{"compound": "Si–Si backbond rupture by HF in an aqueous medium at a Si(100) site modeled as SiF2-Si on an edge of a Si10 cage with H termination", "system": "3 additional explicit H₂O, etchant at 1 mol L⁻¹, associative reaction path", "method": "ωB97M-V/SMD//B3LYP-D4", "remark": "this method missed its lab check", "E_elec(RC) rel. to isolated reactants [kJ mol⁻¹]": -18.5, "ΔE_elec of TS1 (Si–F formation, H transfer) vs. separated reactants [kJ mol⁻¹]": -22.7, "electronic energy ΔE of the addition intermediate referenced to the free reactants [kJ mol⁻¹]": -43.8, "electronic energy of the second transition state relative to the separated reactants (Si-Si breaks and 2 H transfers) [kJ/mol]": 15.5, "electronic energy of the exit-channel complex relative to the separated-reactant asymptote [kJ mol⁻¹]": -139.0}